{"compound": "cubic BN", "system": "C-vacancy pair (C(N)–V(N)), charge +1, spin 1/2, about Cs symmetry, nucleus: B with 1 C at 1.49 Å and 2 N at 1.50 Å, 2.94 Å from the atom with the most spin", "method": "r2SCAN on HSE06 geometries", "¹¹B quadrupolar coupling constant C_Q [MHz]": 4.02, "atomic spin population (Voronoi partitioning) [electrons]": 0.085}